First-principles data

According to r2SCAN, a Ca atom occupying a Pt lattice site (Ca<sub>Pt</sub>) in Al<sub>2</sub>Pt (Fm-3m) has a net Bader charge of calcium of 1.33 e, a Ca magnetic moment of 0 Bohr magnetons, a V<sub>rel</sub> of 12.2 Å^3, a shortest Ca-Pt interatomic distance of 2.97 Å and a shortest Ca-Al interatomic distance of 2.98 Å.
At the DD-PBE0 on HSE06 geometries level, the N-F pair (N<sub>O</sub>–F<sub>O</sub>) in ferroelectric orthorhombic HfO<sub>2</sub> (charge -1, spin 1/2, on the O site with 3 Hf at a mean 2.10 Å and the O site with 4 Hf at a mean 2.18 Å, about C1 symmetry, nucleus: O with 3 Hf at 2.03 to 2.15 Å, 2.15 Å from the atom with the most spin) (remark: this charge is never the stable one; the electron may be partly the host's own) shows an isotropic hyperfine interaction with the oxygen-17 nucleus of -14.9 MHz, a uniaxial hyperfine constant b of the oxygen-17 nucleus (A∥ = a + 2b) of -5.37 MHz, a C<sub>Q</sub>(¹⁷O) of 2.11 MHz and an atomic spin population (Voronoi partitioning) of 0.072 electrons.